Y₄O₅ (P2) was studied in DFT (r2SCAN), where its theoretical density equals 4.79 g/cm³, its energy relative to competing phases equals 51 meV/atom and its E_coh per atom equals 6.94 eV/atom.